Compound & Space group & Case & Functional & Result \\
\hline
carbon dioxide & Pnma, #62 & pressurized to 3 GPa & HSE06+D3 & longest O bond length in the first coordination shell 1.161 Å; relative volume change -19.40 % \\
wolframite-type zinc tungsten oxide & - & under uniaxial strain of -1% in the [001] direction & DFT-HSE06 & longest O bond length in the first coordination shell 2.132 Å; average transverse strain 0.391 % \\
SO3 & P21/c & - & r2SCAN+D3(BJ) & longest O bond length in the first coordination shell 1.629 Å \\
SrZrO3 & Cmcm & - & DFT-HSE06 & longest O bond length in the first coordination shell 2.096 Å \\
CaCu2O3 & Pmmn & -0.5% biaxial strain in the (001) plane & DFT-r2SCAN & longest O bond length in the first coordination shell 2.029 Å; ε$_⊥$ (normal to the (001) plane) 0.612 % \\
Ba2Si3O8 & P21 & +1.5% biaxial strain in the (001) plane & DFT-r2SCAN & longest O bond length in the first coordination shell 1.672 Å; ε$_⊥$ (normal to the (001) plane) -1.085 % \\
C5BCl2MnO5 & Fdd2 & at 2 GPa & HSE06+D3 & longest O bond length in the first coordination shell 1.142 Å; relative volume change -13.57 % \\
BaGa$_4$O$_7$ & Pmn2$_1$, #31 & (001)-plane biaxial strain: -1% & DFT-HSE06 & longest O bond length in the first coordination shell 1.890 Å \\
Gd2S3-type Y2O3 & Pnma & at 7.5 GPa & DFT-HSE06 & longest O bond length in the first coordination shell 2.582 Å; relative volume change -4.340 % \\
C$_{11}$H$_{17}$NO$_3$ & P1, #1 & pressurized to 4 GPa & rVV10 & longest O bond length in the first coordination shell 1.449 Å; relative volume change -16.18 % \\
MgZn$_7$O$_8$ & Cm, #8 & (100)-plane biaxial strain: -0.8% & DFT-r2SCAN & longest O bond length in the first coordination shell 1.984 Å; ε$_⊥$ (normal to the (100) plane) 0.950 % \\
HfO$_3$ & Cmcm, #63 & (010)-plane biaxial strain: +1% & r2SCAN+D3(BJ) & longest O bond length in the first coordination shell 2.185 Å; ε$_⊥$ (normal to the (010) plane) -0.844 % \\